Computed values

According to LDA, the (101) surface of CsRh2As2 in I4/mmm, no. 139 (7.7 Å slab) has a work function of 4.1 eV.
According to r2SCAN+SOC, the (10-10) surface of Ca3IrIn3Ge2 in P-62m, no. 189 (6.3 Å slab) has a work function of 3.5 eV.